When an In atom (bonded to 5 O at 2.05 to 2.30 Å) in amorphous InGaZnO4 of low density (5.24 g/cm³) (defect-free, quenched sample 2) is calculated with DFT (r2SCAN) (remark: such values missed their lab check, which had only other elements; a learned potential made the glass), the QCC C_Q for In-115 is 254 MHz and the asymmetry parameter η of the electric field gradient tensor is 0.73. When HfCl4 adsorbed on a full inhibitor layer of acetylacetone (enol) (bound by Hacac + OH* → C5H7O2* + H2O; 3.3 per nm²) on amorphous HfO2 surface with an OH density of 6.7 nm⁻² (1.19 nm² cell, gas at 10 Pa) is calculated with transition-state theory on optB88-vdW//r2SCAN+rVV10 (remark: not checked against measurements; one patch of a glass that a learned potential made; the adsorbed precursor has a lower state, perhaps behind a barrier; with estimated vibrations), the log10 of the equilibrium fractional coverage of the molecular (non-dissociated) precursor state at 250 °C, ignoring its reactions is -8.8. We ran scalar-relativistic r2SCAN on an isolated pair of neutral Ni and Ba atoms (lowest electronic state found, spin-unrestricted) and found that its N_α − N_β at R = 1.4 Å is 0.00, its N_α − N_β at R = 1.5 Å is 0.00, its N_α − N_β at R = 1.6 Å is 0.00, its N_α − N_β at R = 1.8 Å is 0.00 and its N_α − N_β at R = 2 Å is 0.00. We ran optB88-vdW//rev-vdW-DF2 on an adsorbed Cl atom on the Si-terminated PtSi(011) surface (axes b < a < c) (remark: the same calculation in rev-vdW-DF2 missed its lab check on binding energies) and found that its harmonic ΔG_ads at 200 °C, 10 Pa is -2.80 eV, its harmonic ΔG_ads at 300 °C, 10 Pa is -2.60 eV and its harmonic ΔG_ads at 400 °C, 10 Pa is -2.40 eV. When the elementary step SiH2Cl* + * → SiH2* + Cl* on Rh(211) is calculated with optB88-vdW//rev-vdW-DF2 (remark: the same calculation in rev-vdW-DF2 missed its lab check; a bond is so stretched that an adsorbate may be little more than its pieces), the activation energy from the adsorbed reactant is 0.05 eV. When the fragmentation of surface-bound SiIOCH(CH2N(CH3)2)(CH3) into SiI and 1-dimethylamino-2-propanolate (dmap) adsorbates on NiSi2(111) with silicon termination (dmap: 1-dimethylamino-2-propoxide) is calculated with optB88-vdW//rev-vdW-DF2 (remark: the same calculation in rev-vdW-DF2 missed its lab check), the activation energy from the adsorbed reactant is 0.27 eV. When the first intermediate along the pathway for aqueous Si–O cleavage by HF in SiO2 modeled as the Si(OSiH3)(OH)2-OSiH3 cluster (1 further explicit water, etchant at 1 mol/L, associative path; at this point: adduct) is calculated with B3LYP-D4/C-PCM, the Si–O distance to the leaving group is 1.650 Å, the Si–F distance to the incoming group is 1.704 Å and the angle between the newly formed bond and the leaving-group bond is 94 deg. We ran HSE06 (relaxed in HSE06) on the O2 interstitial in amorphous In-Zn oxide with a cation ratio of In:Zn = 2:1 (remark: a learned potential made the glass; not checked against measurements, and a related check on crystals missed) and found that its standard deviation over sites beside voids of the effective correlation energy U is 0.47 eV. When O-site C (C(O)) in alpha-Al2O3 (charge +4, C relaxed off the site, like an interstitial beside a vacancy, no free-carrier scattering, 1e20 defects/cm³, averaged over directions) is calculated with PBEsol (partly with r2SCAN force constants) + T-matrix and Boltzmann transport (remark: the same calculation in r2SCAN missed its lab check on dopants that give free carriers; the defect's scattering is probably a little low), the lattice thermal conductivity κ_L at 200 K is 37.2 W m⁻¹ K⁻¹, the lattice thermal conductivity κ_L at 400 K is 18.2 W m⁻¹ K⁻¹ and the lattice thermal conductivity κ_L at 600 K is 12.9 W m⁻¹ K⁻¹. When interstitial Ga (Ga(i)) in baddeleyite (ZrO2) (in the lowest form on its migration path) is calculated with hybrid DFT (HSE06) (remark: a rival form or path lies close; not checked against measurements), the relaxation volume for q = +3, E_F at the VBM is 9.7 Å3 and the charge-state +3 relaxation volume, Fermi level pinned to the conduction band edge is 8.0 Å3. When Mn adatom on a free-standing 1T-HfSe2 monolayer with a nearest-neighbour Se divacancy across the layer, one vacancy in the top and one in the bottom face is calculated with rev-vdW-DF2 on r2SCAN+rVV10 geometries (remark: the same calculation in r2SCAN+rVV10 missed its lab check; the empty opening is metastable), the E_ads at the most favorable site, referenced to the isolated atom, positive for binding is 2.87 eV and the energy of the most strongly bound site measured from the adatom state on the pristine sheet is -0.57 eV. We ran DFT (r2SCAN) on an O atom (bonded to 2 In and 2 Ga; 2.64 Å from the defect) at an O vacancy (charge +2; the missing O was bonded to 3 In and 1 Ga; nearest metals Ga at 2.1 Å, In at 2.2 Å, In at 2.6 Å, In at 2.6 Å and Ga at 3.3 Å) in amorphous indium gallium oxide with an atomic In:Ga ratio of 2:1 (remark: not checked against measurements; a learned potential made the glass; without the cell's charged background, about 0.2 eV higher per unit of positive charge; with the core hole its sign may differ) and found that its O 1s binding energy shift in the initial-state approximation, relative to the O mean in the pristine film is 0.38 eV and its initial-state oxygen 1s core-electron binding energy minus that of the same atom without the defect is 0.27 eV. We ran vdW-DF2 on acetone adsorbed on bare Cu(111) (coverage 1.14 per nm², intact) (remark: the same calculation in r2SCAN+rVV10 missed its lab check) and found that its adsorption energy, negative when adsorption is favourable is -0.35 eV. We ran transition-state theory on optB88-vdW//r2SCAN+rVV10 (no better than guessing on published processes) on the initial uptake of bis(ethylcyclopentadienyl)ruthenium after the inhibitor (dimethylamino)trimethylsilane (100 Pa; a layer with a one-molecule gap in each cell wherever it stays, which leaves SiOCH with none) on Cu2O(100) with 5.6 bridging OH per nm² (a model of copper's native oxide) versus methylated amorphous SiO2 (a model of SiOCH), with 2.8 Si-CH3 and 1.4 OH per nm² (precursor at 10 Pa) (remark: r2SCAN+rVV10 missed its lab check on sticking probabilities; first steps on ideal surfaces, not a film's selectivity; one patch of a glass that a learned potential made; the limits are for a further step that takes 1 s or no time; the slab may have a lower form; this approach missed its lab check on selectivity; uptake on SiOCH may be too high; uptake on oxidised Cu is rough) and found that its lower limit of log10 of the uptake rate on oxidised Cu over that on SiOCH at 150 °C is 0.7 and its upper bound on log10(r_ox-Cu/r_SiOCH) at 150 °C is 4.4. We ran ωB97M-V//ωB97X-D3(BJ) on gaseous Ru(Me-amd)(CO)2⁺ (cation of: dicarbonyl(N,N'-dimethylacetamidinato)ruthenium) (remark: a ground state's spin is unsure) and found that its multiplicity of the most stable spin state is 1. When N(CH3)3 on Mo(110) is calculated with detailed balance with unit sticking on optB88-vdW//rev-vdW-DF2 (remark: the same calculation in rev-vdW-DF2 missed its lab check on binding energies), the log10 of the desorption rate constant in s⁻¹ at 200 °C is 4.2, the log10 of the desorption rate constant in s⁻¹ at 300 °C is 6.3 and the log10 of the desorption rate constant in s⁻¹ at 400 °C is 7.8. We ran CCSD(T)//ωB97X-D3(BJ) on gaseous Au(OH) (name: hydroxogold) (remark: not checked against measurements) and found that its vertical ionization potential is 10.02 eV, its adiabatic ionisation potential (AIP) is 10.00 eV, its electron affinity (vertical) is 1.56 eV, its EA_adiab is 1.66 eV and its vertical detachment energy (VDE) of the anion is 1.86 eV. When a neutral Mo atom interacting with a neutral Cd atom in vacuum (lowest electronic state found, head-on collision, by centre-of-mass energy) is calculated with scalar-relativistic MP2 (remark: not checked against measurements), the minimum interatomic separation R_min in a collision at 1000 eV is 0.697 Å and the minimum interatomic separation R_min in a collision at 3000 eV is 0.4949 Å. When the elementary step CH3CNC* + * → CH2CNC* + H* on Ru(10-15) is calculated with harmonic transition-state theory on optB88-vdW//rev-vdW-DF2 (remark: the same calculation in rev-vdW-DF2 missed its lab check on barriers), the log10 of the forward rate coefficient in s⁻¹ at 200 °C is 7.2, the log10 of the forward rate coefficient in s⁻¹ at 300 °C is 8.1, the log10 of the forward rate coefficient in s⁻¹ at 400 °C is 8.8 and the log₁₀(k_−1/s⁻¹), reverse step, per site with θ = 1 for each reacting adsorbate, T = 300 °C is 7.5. We ran hybrid DFT (HSE06) on an O vacancy near the interface of Hf0.5Zr0.5O2/SiO2 on Si(001) (0.8 Å into the amorphous SiO2 from interface 3, the second interface of SiO2 with Hf0.5Zr0.5O2, at a site bonded to 1 Hf + 1 Si + 1 Zr) (remark: one site in one model) and found that its net spin moment, q = +1 is 1 Bohr magnetons, its shortest distance between neighboring atoms across the vacancy, Hf-Zr, charge state +1 is 3.20 Å and its maximum Hirshfeld spin moment on a single atom (Hf), charge state +1 is 0.42 Bohr magnetons. When the gas-phase dissociation Rh(NH2)(chd) → Rh(chd) + NH2 (chd: 1,3-cyclohexadiene) is calculated with r2SCAN-D4//ωB97X-D3(BJ) (remark: not checked against measurements), the bond dissociation energy at 0 K is 3.65 eV. When gaseous ZrEt4 is calculated with PBE0-D3(BJ), the dipole moment is 0.13 D, the orbital energy of the HOMO is -6.70 eV, the calculated HOMO–LUMO gap is 5.97 eV, the zero-point energy (ZPE) is 660.4 kJ/mol, the S°(298 K) is 563 J/(mol K) and the harmonic frequency of the mode with the highest IR intensity is 3072 cm^-1. When gaseous Ru(dmae)2 (name: bis(2-dimethylaminoethoxo)ruthenium) is calculated with ωB97X-D3(BJ) (remark: a ground state's spin is unsure), the Ru Hirshfeld charge is 0.34 e, the Hirshfeld charge on each 2-dimethylaminoethoxo ligand is -0.17 e, the Hirshfeld spin on Ru is 1.71 and the Hirshfeld spin population on each 2-dimethylaminoethoxo ligand is 0.15. When an F atom (in F5Mo; bonded to Mo, and to Ni of the surface) of reacted MoF6 (split into F4Mo (on Ni and Si) and 2 × F (on Si)) on bare NiSi(010), in the setting Pnma, whose b is the shortest axis (coverage 0.89 per nm²) is calculated with r2SCAN on r2SCAN+rVV10 geometries (remark: the thin slab distorts; the surface is metastable, as it has a lower form; other products may be lower), the Bader atomic charge q(F) in the electronic ground state is -0.63 e, the net Bader charge of the core-ionized fluorine atom, core-hole charge included is -0.02 e and the increase in the adsorbate's Bader electron population with the core hole (an overestimate of the charge transfer) is 0.70. We ran ωB97M-V//ωB97X-D3(BJ) on the dissociation of gas-phase ReF2⁺ into ReF⁺ and F (remark: not checked against measurements) and found that its 0 K dissociation energy is 4.47 eV. When a substitutional Se dopant (Se(Ge)) in diamond-cubic Ge (space group Fd-3m, no. 227) (net spin 0 μB at charge +2 and 1 μB at charge +1) is calculated with HISS (remark: such barriers missed their lab check, and real ones can be far lower), the classical hole-capture energy barrier from the crossing of the configuration-coordinate curves, initial charge +1 is 2.02 eV and the non-radiative hole-capture barrier by Marcus theory, starting from charge state +1 is 2.09 eV. When tetragonal Mo5Si3 is calculated with DFT-PBEsol (remark: not checked against measurements), the (ħω_p,a)² is 12.0 eV² and the (ħω_p,c)² is 10.3 eV². When the aqueous cleavage of the Si-O bond of SiF3-OSO2OH (a cluster model of SiO2 in sulfuric acid) by OH⁻ (3 further explicit waters, etchant at 1 mol/L, associative path) is calculated with LC-ωPBE-D3(BJ)/SMD//B3LYP-D4 (remark: this method missed its lab check), the overall free-energy barrier ΔG‡ (25 °C, largest climb from the reactants or any earlier minimum) is 25.0 kJ/mol and the log10 of the Eyring rate constant per bond (s⁻¹) at 25 °C and 1 M etchant is 8.4. When an unsupported 5-cation-layer Hf0.5Zr0.5O2 (111) slab cleaved from the centrosymmetric orthorhombic Pbcn phase (indexed on a 4.9 × 5.7 × 5.2 Å cell, Hf and Zr in alternate planes, with 2 H2O taken up on each face per 48 Å² cell) is calculated with r2SCAN+rVV10 (remark: not checked against measurements; sensitive to the arrangement of H; the k-mesh can miss a band edge), the EA (bulk band edge, higher-vacuum-level surface) is 2.63 eV and the electron affinity (EA) based on the bulk conduction band edge, on the side where the vacuum level is lower is 2.46 eV. We ran PBE0-D3(BJ)//ωB97X-D3(BJ) on the gas-phase dissociative ionization e⁻ + Ga(OiPr) → Ga⁺ + OiPr + 2 e⁻ (remark: not checked against measurements) and found that its thermodynamic threshold energy at 0 K is 10.02 eV. We ran scalar-relativistic Hartree-Fock on a neutral Na atom interacting with a neutral Cd atom in vacuum (lowest electronic state found, head-on collision, by centre-of-mass energy) (remark: not checked against measurements) and found that its minimum interatomic separation R_min in a collision at 1000 eV is 0.506 Å and its minimum interatomic separation R_min in a collision at 3000 eV is 0.3357 Å. We ran RPBE//r2SCAN+rVV10 on the reaction Si2H6(g) → Si2H5* + H* (dissociative adsorption) at the two atoms of one dimer (bare Si and bare Si) on clean Si0.5Ge0.5(001) 2x1 (2.46 nm² cell) (remark: r2SCAN+rVV10 missed its lab check on barriers; one random arrangement of the alloy) and found that its E_a from the adsorbed state is 0.14 eV, its apparent barrier referenced to separated reactants is 0.32 eV, its activation energy for the back reaction is 1.85 eV and its overall energy barrier (largest rise from any state to a later one) is 0.32 eV.